DFT results

compound & space group & case & theory & remark & surface energy [J/m2] \\
\hline
ordered CGe0.5Si2.5 & Cm & (010) slab, 14.2 Å thick film & PET-OMat-S (machine-learned potential) & - & 1.02 \\
In3PAs2 & C2 & (100) slab, 18.9 Å thick film & DFT-LDA & - & 0.71 \\
Ga2AlAsSb2 & Imm2 & (100) slab, 4.3 Å thick film & PET-MAD-S 1.6+D3(BJ) (machine-learned potential) & - & 0.65 \\
SrIn2P2 & P63/mmc & (11-20) slab, 8.3 Å thick film & rev-vdW-DF2 & doubtful: it includes the strain energy of another functional's geometry & 0.86 \\
HfMoAs4 & Cm & (010) slab, 10.1 Å thick film & optB88-vdW & doubtful: it includes the strain energy of another functional's geometry & 1.56 \\
WZrSi2 & Pmc21 & (010) slab, 5.0 Å thick film & DFT (PBEsol) & - & 2.09 \\
B19 TiPt & - & (100) slab, 11.6 Å thick film & DFT (PBE) & - & 1.81 \\
CdZn2S3 & I-4m2 & (100) slab, 7.9 Å thick film & PBE+U & doubtful: it includes the strain energy of another functional's geometry & 0.39 \\
Pb3S2Se & I4/mmm & (110) slab, 6.0 Å thick film & DFT (PBEsol) & - & 0.18 \\
Pt3In5Ga & I-4m2 & (100) slab, 6.8 Å thick film & AM05 & doubtful: it includes the strain energy of another functional's geometry & 0.99 \\
hexagonal LaCl3 & - & (0001) slab, 8.7 Å thick film & PET-OMat-S+D3(BJ) (machine-learned potential) & - & 0.46 \\
BaHfTe3 & Pnma & (100) slab, 4.0 Å thick film & PET-OMat-S (machine-learned potential) & - & 0.54 \\